First-principles data

Q: What does r2SCAN meta-GGA give for an interstitial S atom in trinickel aluminide (Ni3Al) (space group No. 221) (most stable position, S coordination: 6 Ni) (remark: run without spin, though r2SCAN would give the crystal moments)?
A: The nearest S–Ni separation is 2.00 Å and the separation of the sulfur atom from the closest ideal S-neighboring nickel lattice site is 1.76 Å.